Calculated properties

With r²SCAN, we obtain for Ca13Ni2Sn2 (space group Immm, orthorhombic) a density of 2.61 g cm⁻³, a cohesive energy of 2.74 eV per atom and a DOS at EF of 0.558 per eV per atom.
Calculations on LaOF (lanthanum oxide fluoride) (space group Pnma, orthorhombic) with r²SCAN yield a density of 6.50 g cm⁻³ and a cohesive energy of 6.67 eV per atom. Experimentally, LaOF (CaF2 type, Fm-3m) has a density of 6 g/cm³ (X-ray density from lattice constants, X-ray diffraction).
With r2SCAN+U, we obtain for paramontroseite vanadium(IV) oxide a calculated direct band gap of 1.13 eV.
Calculations on GaSbO4 (gallium antimonate) (space group Pnc2, orthorhombic) with r2SCAN+rVV10 yield a total magnetic moment per atom of 0.00 μ_B/atom.
With r2SCAN+U, we obtain for Mn2FeF6 (space group Pnnm, orthorhombic) a maximum local magnetic moment of 4.24 Bohr magnetons, a magnetization of 0.00 T and an energy change from FM to the most stable non-FM ordering of -20.4 meV per magnetic atom.
With r2SCAN+rVV10, we obtain for Pd2SBr2 (space group I41/amd, tetragonal) a ΔHf of -0.37 eV per atom.
Calculations on Sr2ReTcO6 (space group I4/m, tetragonal) (transition: Curie) with r2SCAN linear response, Monte Carlo yield a TC from linear-response Jij of 961 K.
Calculations on Sr3La2Sb3 (space group P63/mcm) with GGA-PBE yield a density of 5.33 g cm⁻³, an energy relative to the most stable decomposition products of 45 meV atom⁻¹, a cohesive energy of 3.64 eV per atom and a DOS at EF of 0.97 per eV per atom.